Calculated properties

o-hafnium dioxide in Pca21, Mg_Hf defect, net magnetization 1 μB (q = +1), 0 μB (q = 0), metastable geometry for q = 0 by DD-r2SCAN (remark: the same atoms are lower as another defect) → trap level Et − Ev (0/+1) 1.36 eV, donor ionization energy (0/+1) 5.51 eV
zinc-blende GaAs in F-43m, interstitial B, charge -1, no free-carrier scattering by r2SCAN + T-matrix and Boltzmann transport (remark: this method missed its lab check on dopants that give free carriers; the defect's scattering is probably a little low) → critical defect concentration for a 10% drop in κL at 300 K 3.2e+18 cm^-3, critical defect concentration for a 50% drop in κL at 300 K 4.5e+19 cm^-3
CH3OH* + Cl* → CH3O* + HCl* on Mo(110) predosed to 8.9 Cl per nm², surface cell area 1.12 nm² by harmonic transition-state theory on r2SCAN+rVV10//rev-vdW-DF2 (remark: the same calculation in rev-vdW-DF2 missed its lab check on clean surfaces' barriers; the saddle has no imaginary mode on a rigid slab) → log10 of the forward rate coefficient in s⁻¹ per surface site at 200 °C, for unit coverages of the reactants 3.0, log10 of the forward rate coefficient in s⁻¹ per surface site at 300 °C, for unit coverages of the reactants 4.1, log10 of the forward rate coefficient in s⁻¹ per surface site at 400 °C, for unit coverages of the reactants 4.9
W (tungsten) in Im-3m, ordered substitutional alloy with Pd occupying 1/16 of the W sites, W15Pd cell in Pm-3m, no net charge by RPBE → average lattice constant a (per host unit cell) 3.195 Å
germanium-I, P_Ge-V_Ge, spin state with total moment 0 μB for defect charge -1 and 1 μB for defect charge -2 by DD-r2SCAN (remark: the spin is unsure; depends on the cell's size; such values missed their lab check) → luminescence band width at 0 K for capture of an electron by the defect with charge -1 0.06 eV, emission linewidth at 0 K for hole capture by the -2 charge state 0.04 eV
2H-aluminum nitride, Na_Al defect, charge +2, spin 1, about C3v symmetry, nucleus: Al with 4 N at 1.86 to 1.92 Å, 1.92 Å from the atom with the most spin, mean of 3 alike by hybrid DFT (HSE06) (remark: the ground state is unsure; may be spin-contaminated) → ²⁷Al CQ 7.20 MHz, EFG asymmetry (Vxx − Vyy)/Vzz 0.42, Voronoi spin population of the atom -0.002 electrons, integrated s spin density inside the atomic PAW sphere -0.003 electrons, p-orbital spin population in the atom's PAW sphere -0.005 electrons, d contribution to the site's PAW-sphere spin magnetisation 0.003 electrons
gas-phase ion-pair formation e⁻ + MnCp(CO)(PF3) → Mn(CO)(PF3)⁺ + Cp⁻ + e⁻ by ωB97M-V//ωB97X-D3(BJ) (remark: not checked against measurements; a ground state's spin is unsure) → Eth (thermochemical, 0 K) 8.26 eV
gas-phase ligand exchange TiCpCl3 + Zn(C2H5)2 → Ti(C2H5)CpCl2 + Zn(C2H5)Cl by PW6B95-D3(BJ) on a saddle from the learned potential OrbMol-v2 (remark: not checked against measurements; DFT didn't confirm this saddle) → electronic energy of the singlet transition state relative to the separated reactants 11.6 kJ mol⁻¹